First-principles data

| Compound | Symmetry | System | Method | Remark | Result |
|---|---|---|---|---|---|
| Sc2ZrIn | P4/mmm | - | r²SCAN | - | electronic density of states near the Fermi level (within about 0.2 eV) 0.861 states/eV per atom; average v_F 3.212 10⁵ m/s |
| Zn3MgSeTe3 | R3m, rhombohedral | - | HSE | - | calculated bandgap energy 2.31 eV |
| Zn3Cd2S3Se2 | Imm2, orthorhombic | biaxially strained by +3% in the (010) plane | optB88-vdW | - | calculated direct band gap 0.728 eV |
| ZnCaBaSb2 | Cmc2_1, orthorhombic | - | GGA-PBEsol | - | formation energy -0.88 eV per atom |
| SnAg2MgS4 | P-42m, tetragonal | biaxially strained by -3% in the (001) plane | HSE | without LO-TO splitting | highest-frequency Γ mode without LO–TO splitting 369 cm-1 |
| TiFe2Cr | P4/mmm | - | GGA-PBEsol | - | K_0 225 GPa |
| delafossite copper indium oxide | R-3m, rhombohedral | +1.2% shear, axes [11-20] and [1-100] | GGA-PBEsol | - | calculated direct band gap 0.695 eV |
| Ga2InAlAs3Sb | Amm2, orthorhombic | - | HSE03 | - | volume 25.8 Å³/atom |
| zirconium tetrachloride | I-42m, tetragonal | at 8 GPa | LDA | - | lowest optical-branch frequency at the BZ center (negative for an imaginary mode) 71.61 cm-1 |
| K2MgCl2I2 | I4/mmm | - | PBE0-1/3 | - | calculated bandgap energy 6.06 eV |
| ScSrAs | P4/nmm, tetragonal | - | vdW-DF3-opt2 | - | formation energy -0.96 eV per atom |
| TlTi2 | I4/mmm, tetragonal | - | HSE | - | electronic density of states near the Fermi level (within about 0.2 eV) 0.600 states/eV per atom; average v_F 3.725 10⁵ m/s |
| CaInAlSe4 | I-4 | - | r²SCAN | - | density ρ 4.023 g/cm3; mean nearest-neighbour distance 2.494 Å; cell parameter a 6.679 Å; c-axis length 9.212 Å; Ca-site bond length averaged over the 4 nearest neighbours 2.911 Å |
| Tl3Fe | P4_2/mnm, tetragonal | - | r²SCAN+rVV10 | - | electronic density of states near the Fermi level (within about 0.4 eV) 0.516 states/eV per atom; spin polarization near E_F -13.21 %; largest on-site spin moment 2.886 Bohr magnetons |
| Sr2RuAgN | P4/mmm | - | PBEsol+DMFT | - | calculated bandgap energy 0.00 eV |
| InGeGaTe3 | I4mm, tetragonal | biaxially strained by +1% in the (100) plane | GGA-PBEsol | without LO-TO splitting | highest-frequency Γ mode without LO–TO splitting 141 cm-1 |
| AlCdAgS3 | Cm, monoclinic | - | GGA-PBEsol | - | lowest optical-branch frequency at the BZ center (negative for an imaginary mode) 38.54 cm-1 |
| Na3TeF | Pm-3m, cubic | (001) biaxial strain, ε_∥ = -2.4%, ε_⊥ = 0 | WC | without LO-TO splitting | highest-frequency Γ mode without LO–TO splitting 291 cm-1 |
| Ag2BaTe2 | I4/mmm, tetragonal | - | TM | - | calculated bandgap energy 0.73 eV |
| FeRu2Nb | I4/mmm, tetragonal | - | r²SCAN | - | cell parameter a 4.351 Å; c-axis length 6.151 Å; density ρ 10.01 g/cm3; mean nearest-neighbour distance 2.664 Å; average distance from Fe to its 8 nearest neighbors 2.664 Å |
| Ga3InPSb3 | P3m1, trigonal | -1% uniaxial strain parallel to [1-100] | PET-OMAD-S (machine-learned potential) | - | strain energy E_s 0.517 meV per atom; σ_uniaxial (tensile > 0) -0.592 GPa |
| TlYS2 | C2/m, monoclinic | - | GGA-PBEsol | - | volume 25.0 Å³/atom |
| Zn3CdS3Se | R3m, rhombohedral | +1.5% shear, axes [0001] and [11-20] | Stillinger-Weber (force field) | - | strain energy E_s 0.491 meV per atom; stress in shear 0.482 GPa |
| Al2La2SeS3 | Pm, monoclinic | - | r²SCAN | - | formation energy -1.63 eV per atom |